Simulation summary

formula  symmetry  case  functional  shift of ³¹P [ppm]
Be2PH  Cmcm  element: P  an NMR calculation (GIPAW in r2SCAN-L, calibrated on measured shifts)  -531